First-principles data

crystal & case & method & remark & result \\
\hline
the aqueous reaction H2O + Si(OH)3(OSiH3) → SiH3(OH) + Si(OH)4 & undissociated molecules at 1 mol/L in pure water, no explicit solvent & PBE0-D3(BJ)/SMD//B3LYP-D4 & checked against only a few measurements & free-energy change ΔG from reactants to products at 25 °C 5.0 kJ/mol \\
SiF$_{2}$(NHSiH$_{3}$)$_{2}$ + H$_{2}$O → SiH$_{3}$(NH$_{2}$) + SiF$_{2}$(OH)(NHSiH$_{3}$) (in water) & purely implicit solvation in pure water, undissociated molecules at 1 M & PBE0-D3(BJ)/SMD//B3LYP-D4 & checked against only a few measurements & free-energy change ΔG from reactants to products at 25 °C -29.5 kJ/mol \\
the aqueous reaction CH3C(O)OOH + Si(SiH3)(OSiH3)3 → CH3COOH + Si(OSiH3)4 & undissociated molecules at 1 mol/L in pure water, no explicit solvent & ωB97M-V/C-PCM//B3LYP-D4 & checked against only a few measurements & free-energy change ΔG from reactants to products at 25 °C -549.7 kJ/mol \\
conversion of H$_{3}$PO$_{4}$ and Zr(OH)$_{3}$(OZrF$_{3}$) to ZrF$_{3}$(OP(O)(OH)$_{2}$) and Zr(OH)$_{4}$ in aqueous medium & purely implicit solvation in pure water, undissociated molecules at 1 M & ωB97M-V/SMD//B3LYP-D4 & checked against only a few measurements & free-energy change ΔG from reactants to products at 25 °C 1.6 kJ/mol; E$_{el}$(products) − E$_{el}$(reactants) 8.8 kJ/mol \\